Calculated properties

Compound & Symmetry & Method & Result \\
\hline
NaPbBrF2 & I4mm & r2SCAN+rVV10 & formation energy -2.3 eV atom⁻¹ \\
ZrSeS2 & Pnma & HSE06 & calculated E_gap 1.8 eV \\